Computed values

PET-OMAD-S (machine-learned potential) predicts that YScInN3 (space group P3m1) (+3% biaxial strain in the (0001) plane) has an energy relative to the unstrained cell of 25.55 meV/atom and a mean in-plane stress, positive in tension of 10.44 GPa.
PBEsol gives AsCdHgI (space group R3m, rhombohedral) (biaxially strained by +1.5% in the (11-20) plane) an energy relative to the unstrained cell of 1.858 meV/atom and a mean in-plane stress, positive in tension of 0.635 GPa.